Calculated properties

* rhombohedral Y₂Fe₃Ru(022̄1) slab (R3̄m): GGA-PBEsol surface energy 1.92 J/m²
* Rb2W2O3(O2)4·3H2O (P-1), (10-1) surface: r²SCAN surface energy 0.18 J/m²
* trigonal Hg₃Cd₄Te₆I₂(112̄0) slab (P3m1): r²SCAN surface energy 0.15 J/m²
* cubic Na₃PSe₄(411) slab: r²SCAN (remark: may be polar) surface energy 0.41 J/m²
* monoclinic ZnIn₂As₂Te(010) slab (Cc): r²SCAN surface energy 0.43 J/m²
* tetragonal Cs₂SrAu₂Bi₂(001) slab (I4₁/amd): r2SCAN+rVV10 surface energy 0.34 J/m²
* beta-NaFeO₂(210) slab: r²SCAN surface energy 1.13 J/m²
* half-Heusler LiInSn(310) slab: r2SCAN+rVV10 surface energy 0.77 J/m²
* Nb3Mn3ZnSi2 (Pnma), (001) surface: r²SCAN surface energy 2.26 J/m²
* tetragonal V₅Fe₁₀Ga₄Si(310) slab (I4/m): r²SCAN surface energy 2.40 J/m²
* trigonal AlIBr₂(21̄1̄4) slab (P3₁12): r²SCAN surface energy 0.03 J/m²
* orthorhombic GeS₂(130) slab (Cmcm): r²SCAN surface energy 0.04 J/m²
* trigonal ordered SrMg₁.₅Zn₀.₅P₂(0001) slab (P3̄m1): r²SCAN surface energy 0.73 J/m²
* MnCoB (Pmma), (201) surface: r²SCAN surface energy 2.73 J/m²
* Rb4Pd2O(AsO4)2 (P42/m), (110) surface: r2SCAN+rVV10 (remark: perhaps lowered by a distortion) surface energy 0.30 J/m²
* tetragonal CaCoN(001) slab (P4₂/mmc): r²SCAN (remark: may be polar) surface energy 1.70 J/m²